We ran r2SCAN+rVV10 with HSE06 band edges on an arsenic-on-chromium substitution in CrO3 in Ama2, no. 40 (in equilibrium with the phases into which the crystal would decompose) and found that its formation energy with Fermi level at valence band top (charge +1) is 0.31 eV, its formation energy with Fermi level at valence band top (charge 0) is 1.91 eV and its formation energy with Fermi level at valence band top (charge -1) is 3.95 eV.
We ran r2SCAN with HSE06 band edges on a barium monovacancy in BaGa2Ge2O8 in P21/c, no. 14 (in the growth that favours it most) and found that its formation energy with Fermi level at valence band top (charge +1) is 4.89 eV, its formation energy with Fermi level at valence band top (charge -1) is 6.72 eV and its formation energy with Fermi level at valence band top (charge -2) is 9.01 eV.
We ran r2SCAN+rVV10 with HSE06 band edges on an antimony-on-tin substitution in Ag2HgSnTe2S2 in C2, no. 5 (in the growth that favours it most) and found that its formation energy with Fermi level at valence band top (charge +1) is 0.04 eV.
When Ag vacancy in TlAgTe in Pnma (in the growth that favours it most) is calculated with r2SCAN+rVV10 with HSE06 band edges, the formation energy with Fermi level at valence band top (charge 0) is 0.42 eV and the formation energy with Fermi level at valence band top (charge -1) is 0.43 eV.
We ran r2SCAN with HSE06 band edges on a chlorine-on-oxygen substitution in La3GaO6 in Cmc21, no. 36 (site 4a at 0 0.45 0.7, in the growth that favours it most) and found that its formation energy with Fermi level at valence band top (charge +1) is -1.72 eV, its formation energy with Fermi level at valence band top (charge 0) is 2.55 eV and its formation energy with Fermi level at valence band top (charge -1) is 6.54 eV.
We ran r2SCAN+rVV10 with HSE06 band edges on F on O's site in beta-TeO2 in Pbca (site 8c at 0.21 0.08 0.67, in the growth that favours it most) and found that its formation energy with Fermi level at valence band top (charge +1) is -1.38 eV and its formation energy with Fermi level at valence band top (charge -1) is 3.67 eV.
We ran r2SCAN with HSE06 band edges on a cadmium-on-zinc antisite defect in CdZnS2 in Pmc21, no. 26 (in the growth that favours it most) and found that its formation energy with Fermi level at valence band top (charge 0) is 0.06 eV.
We ran r2SCAN with HSE06 band edges on a nitrogen-on-oxygen substitution in klebelsbergite (Sb4O4(SO4)(OH)2) (site 4a at 0.12 0.49 0.59, in equilibrium with the phases into which the crystal would decompose) (remark: further charges may be stable) and found that its formation energy with Fermi level at valence band top (charge +1) is 3.21 eV, its formation energy with Fermi level at valence band top (charge 0) is 3.73 eV and its formation energy with Fermi level at valence band top (charge -1) is 4.68 eV.
We ran r2SCAN with HSE06 band edges on a tin-on-indium substitution in pyrochlore In2Ge2O7 (in the growth that favours it most) (remark: further charges may be stable) and found that its formation energy with Fermi level at valence band top (charge +1) is -2.03 eV and its formation energy with Fermi level at valence band top (charge -1) is 4.89 eV.
We ran r2SCAN with HSE06 band edges on a lanthanum-on-strontium substitution in tetragonal SrHfO3 (in the growth that favours it most) (remark: further charges may be stable; The perfect crystal gains by a distortion that a defect or a carrier set off in another calculation, so it is probably unstable at 0 K, and these numbers are for the undistorted form) and found that its formation energy with Fermi level at valence band top (charge +1) is -4.48 eV.
When As on P's site in BaP10 in Cmc21 (site 4a at 0 0.19 0.58, in the growth that favours it most) is calculated with r2SCAN with HSE06 band edges, the formation energy with Fermi level at valence band top (charge +1) is 0.12 eV and the formation energy with Fermi level at valence band top (charge 0) is -0.08 eV.
We ran r2SCAN+rVV10 with HSE06 band edges on an erbium-on-indium substitution in chalcopyrite InGaAs2 (in the growth that favours it most) and found that its formation energy with Fermi level at valence band top (charge 0) is 1.78 eV.
When a magnesium-on-indium substitution in CdIn4As4S in R3m, no. 160 (site 3a at 0 0 0.4, in the growth that favours it most) is calculated with r2SCAN+rVV10 with HSE06 band edges, the formation energy with Fermi level at valence band top (charge 0) is 1.06 eV and the formation energy with Fermi level at valence band top (charge -1) is 1.09 eV.
We ran r2SCAN+rVV10 with HSE06 band edges on a nickel-on-germanium substitution in α-GeTe in R3m, no. 160 (in the growth that favours it most) and found that its formation energy with Fermi level at valence band top (charge +1) is 2.03 eV, its formation energy with Fermi level at valence band top (charge 0) is 1.04 eV, its formation energy with Fermi level at valence band top (charge -1) is 1.44 eV and its formation energy with Fermi level at valence band top (charge -2) is 1.48 eV.
We ran r2SCAN with HSE06 band edges on a chlorine-on-oxygen substitution in Mg3ZnO4 in P-43m, no. 215 (in the growth that favours it most) (remark: further charges may be stable) and found that its formation energy with Fermi level at valence band top (charge +1) is -1.81 eV and its formation energy with Fermi level at valence band top (charge 0) is 2.52 eV.
We ran r2SCAN+rVV10 with HSE06 band edges on a silicon-on-aluminum substitution in In2AlSb3 in I-4m2, no. 119 (in the growth that favours it most) and found that its formation energy with Fermi level at valence band top (charge +1) is 0.42 eV, its formation energy with Fermi level at valence band top (charge 0) is 1.34 eV, its formation energy with Fermi level at valence band top (charge -1) is 2.48 eV and its formation energy with Fermi level at valence band top (charge -2) is 4.17 eV.